DFT results

r2SCAN+rVV10 predicts that a (213) slab of As4CdGe2Mg (I-4) (remark: may be polar) has a surface energy σ of 0.9 J/m^2. r2SCAN gives Cd2SSe2Zn (Cmc21) a volume of 25 Å³ per atom. HSE06 predicts that O9ScTa3 (C2/c) has a computed minimum direct energy gap of 5.70 eV. PBEsol predicts that HfTi2N2 (Immm) has an incompressibility of 214 GPa. r2SCAN gives Fe2GaNi5 (P4/mmm) a density ρ of 8.83 g/cm3, a signed distance to the hull of all other phases (positive above) of 23 meV/atom, an energy of cohesion of 4.60 eV per atom and a density of states at the Fermi energy of 0.59 per eV per atom. r2SCAN+rVV10 gives a (111) slab of La3OSi2 (Cmmm) a surface energy σ of 0.8 J/m^2. r2SCAN, against HSE06's band edges gives a Na interstitial in cubic pyrochlore Ca2O7Ta2 an EC − ED of 0.35 eV and an ionisation energy of the defect's deepest level with respect to the closer band edge of 0.35 eV. r2SCAN gives AsGeNb (P4/nmm) an incompressibility of 148 GPa. r2SCAN predicts that a (100) slab of BHf4N3 (Pm-3m) (remark: on the Hf2BN side of (100), next to B and Hf, at a higher saddle than the lowest, with the bond at 1.28 Å) has a DFT-r2SCAN transition-state energy for bond cleavage in N2 of 1.034 eV. HSE06 gives Ce2FeO5 (Pnma) a computed minimum direct energy gap of 0.34 eV. r2SCAN gives the (105) surface of Cu2MgO4 (I41/amd) (remark: may be polar) a surface energy σ of 1.0 J/m^2. r2SCAN gives a neutral vacant N site in Ge3La6N2 (I4/mmm) (at the N-rich extreme) a defect formation energy of 3.1 eV.